Hf₃Ti₂Co₂Pd₁₃ (space group P4/mmm) was studied in DFT (r2SCAN), where its density equals 11.83 g/cm³, its energy above competing phases equals 25 meV/atom, its cohesive energy equals 5.27 eV/atom and its states at Fermi level equals 0.19 per eV per atom.